DFT results

- CeCoAl4Si2 (space group P4/mmm): PBEsol, harmonic lowest optical phonon at Γ (negative if imaginary) by PBEsol 94 cm⁻¹, highest phonon at Γ without the LO shift by PBEsol 501 cm⁻¹, lowest phonon among the waves that double the cell (negative if imaginary) by PBEsol 64 cm⁻¹, most imaginary phonon (negative, or 0 if there is none) by PBEsol 0 cm⁻¹, top of the phonon spectrum by PBEsol 501 cm⁻¹, mean phonon frequency by PBEsol 250 cm⁻¹
- Fe<sub>8</sub>Zn intermetallic (space group No. 139), (001) face: DFT-r2SCAN surface energy 2.2 J/m²
- KTeF<sub>5</sub> (space group No. 57): r2SCAN+rVV10 calculated band gap 5.9 eV
- Pb2MgUO6 (space group P21/c): DFT-HSE06 calculated least direct gap 2.81 eV
- rubidium hafnium sulfide Rb<sub>2</sub>HfS<sub>3</sub> (space group No. 62), (120) face: r2SCAN+rVV10 surface energy 0.4 J/m²
- InZr<sub>2</sub>N MAX phase: DFT-r2SCAN phonon-limited resistivity at 300 K along the best direction in r2SCAN, with any correction for spin-orbit coupling 30.47 μΩ cm
- Sc<sub>3</sub>RhZn<sub>2</sub> intermetallic (space group No. 65): DFT-r2SCAN volume 18 Å³ per atom
- manganese cobalt silicide Mn<sub>3</sub>CoSi<sub>4</sub> (space group No. 146): DFT-r2SCAN formation energy -0.3 eV per atom